{"compound": "amorphous 1:1:2 indium-gallium-zinc oxide", "system": "O atom (bonded to 1 Ga and 3 Zn at 1.87 to 2.07 Å), defect-free, quenched sample 3", "method": "r2SCAN with semicore states", "remark": "such values missed their lab check; a learned potential made the glass", "oxygen-17 quadrupolar coupling C_Q [MHz]": -2.74}
{"compound": "amorphous InGaZnO4 (cooled at 270 K/ps)", "system": "O atom (bonded to 1 In and 3 Zn at 2.05 to 2.11 Å), defect-free, quenched sample 7", "method": "r2SCAN with semicore states", "remark": "such values missed their lab check; a learned potential made the glass", "oxygen-17 quadrupolar coupling C_Q [MHz]": -3.89}
{"compound": "amorphous In-Zn oxide (In:Zn = 1:1)", "system": "O atom (bonded to 3 In; 3.23 Å from the defect) at an O vacancy holding two H (charge 0; as two H on metals; the missing O was bonded to 2 In and 1 Zn; nearest metals Zn at 1.9 Å, In at 2.0 Å, In at 2.1 Å, In at 3.1 Å and In at 3.4 Å)", "method": "LAK on r2SCAN geometries", "remark": "such values missed their lab check; a learned potential made the glass; includes a lasting rearrangement of the glass", "oxygen-17 quadrupolar coupling C_Q [MHz]": 5.02}
{"compound": "amorphous 1:3:6 indium-gallium-zinc oxide", "system": "O atom (bonded to 1 In and 2 Zn at 1.86 to 2.16 Å), defect-free, quenched sample 2", "method": "r2SCAN", "remark": "such values missed their lab check; a learned potential made the glass", "oxygen-17 quadrupolar coupling C_Q [MHz]": 3.59, "asymmetry parameter of the nuclear quadrupole interaction": 0.21}
{"compound": "amorphous 2:1:2 indium-gallium-zinc oxide", "system": "O atom (bonded to 1 In, 1 Ga and 2 Zn at 1.95 to 2.18 Å), defect-free, quenched sample 2", "method": "LAK on r2SCAN geometries", "remark": "such values missed their lab check; a learned potential made the glass", "oxygen-17 quadrupolar coupling C_Q [MHz]": -2.60}
{"compound": "amorphous In-Ga-Zn oxide (In:Ga:Zn = 2:2:1)", "system": "O atom (bonded to 1 In, 1 Ga and 1 Zn; 3.51 Å from the defect) at interstitial H (charge +1; as a hydroxyl; nearest metals In at 2.3 Å, Ga at 2.6 Å, In at 2.6 Å, In at 2.7 Å and Ga at 2.9 Å)", "method": "LAK on r2SCAN geometries", "remark": "such values missed their lab check; a learned potential made the glass", "oxygen-17 quadrupolar coupling C_Q [MHz]": 5.32}
{"compound": "amorphous 2:1:1 indium-gallium-zinc oxide", "system": "O atom (bonded to 4 In at 2.16 to 2.40 Å), defect-free, quenched sample 4", "method": "LAK on r2SCAN geometries", "remark": "such values missed their lab check; a learned potential made the glass", "oxygen-17 quadrupolar coupling C_Q [MHz]": -2.36}